compound; space group; system; functional; remark; result
Cu2 In1 Mg1(110) surface; Fm-3m; film thickness 11.1 Å; r2SCAN+SOC; doubtful: it includes the strain energy of another functional's geometry; surface energy γ 1.0 J/m2
Cr1 Mg2 N4 Sr1; Pmn2₁; sulfur dopant on a nitrogen site (site 1 of 3), site fraction 1/16; MGGAC; -; "net spin magnetic moment per cell 0.982 Bohr magnetons; highest spin moment of any atom 0.919 Bohr magnetons"
Mg4Au3As; R-3m; (10-10) surface, 4.0 Å film; DFT-HSE06; -; calculated band gap 0.0 eV
Ru1 V2(001) surface; Cmcm; film thickness 10.5 Å; DFT-PBEsol; -; work function φ 4.8 eV
Al1 Zr4(001) surface; I4/m; film thickness 6.4 Å; PET-OMAD-S (machine-learned potential); -; surface energy γ 1.6 J/m2
In3 Pt1 Sc4(110) surface; P4/mmm; film thickness 4.6 Å; BEEF-vdW; -; calculated band gap 0.0 eV
Hf2 Nb1 O8 Ti1; Cmmm; neutral oxygen-site vacancy (next to 2 Hf and 1 Nb), 24-atom simulation cell; AM05; -; net spin magnetic moment per cell 2 Bohr magnetons
La3TiSb5; P63/mcm; As substituting for Sb (8-fold site), 1 in 20; MACE-MPA-0 (machine-learned potential); -; substitution energy E_sub -0.2 eV
Ti2InN; P63/mmc; Na substituting for In, 1 in 8; DFT-r2SCAN; -; substitution energy E_sub 1.6 eV
Ag4 Mg1 Pd5(110) surface; P4/mmm; film thickness 8.9 Å; DFT-HSE06; doubtful: it includes the strain energy of another functional's geometry; surface energy γ 1.1 J/m2
HfZrTa2Si2; I4mm; -; DFT-r2SCAN; -; E_f -0.7 eV per atom
Al3 Co1 Ni1; Imm2; -; MACE-MPA-0 (machine-learned potential); -; bulk modulus B_0 124 GPa
Cs3 F7 Mn1; P4/mbm; strontium dopant on a cesium site (10-fold site), site fraction 1/12; PBE0; -; "calculated largest eigenvalue gap in the neighborhood of the Fermi level 2.743 eV; calculated energy gap between occupied and unoccupied states 0.688 eV; net spin magnetic moment per cell 13 Bohr magnetons; highest spin moment of any atom 3.098 Bohr magnetons"
C2 Hf1 Zr1; P-3m1; neutral zirconium-site vacancy (site 1 of 2), 36-atom simulation cell; HISS; -; electronic DOS in a window of about ±0.4 eV centered on the Fermi energy 0.224 states/eV per atom
Mo3 Nb2 Ti1(110) surface; Amm2; film thickness 7.8 Å; vdW-DF3-opt2; -; work function φ 4.1 eV
ScS; P63/mmc; (10-10) surface, 6.1 Å film; SCAN+rVV10; -; electronic DOS in a window of about ±0.2 eV centered on the Fermi energy 0.507 states/eV per atom
Nb5 Ta2; C2/m; tin dopant on a niobium site (next to 9 Nb and 5 Ta), site fraction 1/20; MS-B86bl; doubtful: it includes the strain energy of another functional's geometry; substitution energy E_sub -0.6 eV
hexagonal BaTiO3; P63/mmc; Na substituting for Ba (site 1 of 2), 1 in 6; DFT-PBEsol; -; "net spin magnetic moment per cell 0.996 Bohr magnetons; highest spin moment of any atom 0.195 Bohr magnetons"
Hf2 S5 Se3 Ti2; P3m1; niobium dopant on a hafnium site (site 1 of 2), site fraction 1/8; r2SCAN+D3(BJ); -; "unit cell dimension a 3.555 angstrom; cell length c 23.62 angstrom; average nearest-neighbor distance at the 6-coordinate dopant site 2.542 angstrom; per-atom volume change ΔV/V_0 -1.107 %"
Hf3 Se8 Ta1; P-3m1; neutral tantalum-on-hafnium antisite defect (site 1 of 2), 36-atom simulation cell; DFT (LDA); -; electronic DOS in a window of about ±0.4 eV centered on the Fermi energy 0.334 states/eV per atom
N3 Ru1 Ta2(10-10) surface; P-62m; film thickness 13.3 Å; DFT-HSE06; -; electronic DOS in a window of about ±0.2 eV centered on the Fermi energy 0.281 states/eV per atom
La1 Mg1 Sn1(100) surface; P4/nmm; film thickness 4.6 Å; HISS; -; work function φ 3.2 eV
Ge1 Si1 W1; I4mm; neutral tungsten-site vacancy (next to 5 Ge and 5 Si), 36-atom simulation cell; DFT-r2SCAN; -; "mean radial displacement of the defect's first coordination shell (positive outward) -0.042 angstrom; largest atomic shift in the host crystal 0.084 angstrom"
Zr3SnSi; Cmmm; -; TPSS; -; calculated band gap 0.0 eV